conversion of gaseous W(C6H6)2 + 3 N2H4 into solid W and gaseous C6H6 + 6 HCN + 6 H2 by CCSD(T) with measured sublimation enthalpies -> reaction enthalpy at 298 K 2.00 eV
reaction Ni(CH2CHCH2)Cp(g) + 21/2 O2(g) → Ni(s) + 8 CO2(g) + 5 H2O(g) by CCSD(T) with measured sublimation enthalpies -> reaction enthalpy at 298 K -47.02 eV